BaW2O6 in Cmcm, temperature: 300; Boltzmann equation in r²SCAN; average phonon linewidth-to-frequency ratio at 300 K from the Boltzmann transport equation with r2SCAN 1.12 %; relative coherence contribution to the lattice thermal conductivity at 300 K (BTE, r2SCAN) 3.00 %
CuNbO₃F in P1̄; r²SCAN+U with independent particles and r²SCAN+U's gap, at 589 nm; birefringence at 589 nm (if below the direct band gap) 0.348; refractive index n at 589 nm (below the direct band gap) 2.25
ErFe4B in P6/mmm, (10-12) surface; DFT (r2SCAN); surface formation energy 2.42 J/m2
ordered Mg₀.₅Cd₀.₅Te₀.₅S₀.₅ in P3m1, (112̄0) facet; r²SCAN+rVV10; surface formation energy 0.33 J/m2
Na₆Ge₂S₇ in C2/c; HSE06 with spin-orbit coupling where it matters, at 300 K; hole density-of-states effective mass (HSE06) 8.16 mₑ
RbCuHfTe₃ in P2₁/m; hybrid DFT (HSE06); BTE-calculated a-axis lattice thermal conductivity κL at T = 300 K at the HSE06 level 0.43 W/(m·K); lattice thermal conductivity along the b axis at 300 K from the Boltzmann transport equation with HSE06 1.29 W/(m·K); κL along c at 300 K (HSE06, phonon BTE) 0.47 W/(m·K); Λ at κ_cum/κL = 0.5 (HSE06 phonon BTE, 300 K) 12.0 nm; average isotopically pure lattice thermal conductivity at 300 K (BTE, HSE06) 0.78 W/(m·K); four-phonon scattering fraction for heat-carrying phonons at 300 K (BTE, HSE06) 18.3 %
MgZn2O3 in Cmc21, (100) surface; DFT (r2SCAN); E_vac − E_VBM 6.47 eV
Al2BiP in I-42d, temperature: 300; Boltzmann equation in r²SCAN; mean κ_lat at T = 300 K obtained by solving the phonon Boltzmann equation with r2SCAN force constants 22.52 W/(m·K); lattice contribution to the thermal conductivity along the least conducting axis at 300 K, calculated by solving the BTE with the r²SCAN functional 20.30 W/(m·K); κL,max/κL,min at 300 K (r2SCAN, BTE) 1.16; average phonon linewidth-to-frequency ratio at 300 K from the Boltzmann transport equation with r2SCAN 0.54 %; relative coherence contribution to the lattice thermal conductivity at 300 K (BTE, r2SCAN) 0.43 %